Compound	Symmetry	System	Method	Result
CoTa₆W₅	Immm	-	PBEsol	formation energy per atom -0.09 eV atom⁻¹
CdHg₂Se₂Te(110) surface	Cmc2₁	slab thickness = 19.8 Å	HSE06	electron affinity χ 4.66 eV
Y3PtZn3Si2	P-62m	-	MS1	DOS within ~0.2 eV of E_F 0.385 states/eV per atom
AsCa₂I(11-20) surface	R-3m	slab thickness = 6.5 Å	GW (G0W0@r2SCAN)	calculated energy band gap 2.29 eV